DFT results

Compound	Space group	Theory	N(E_F) [per eV per atom]
Sb8Se3	R-3m	r2SCAN+rVV10	0.058
RuAgZn	P4/nmm	DFT (r2SCAN)	0.45
Mn6Ga5	C2/m	DFT (r2SCAN)	0.53
Rh2ZnSn2	P4/mbm	DFT (r2SCAN)	0.26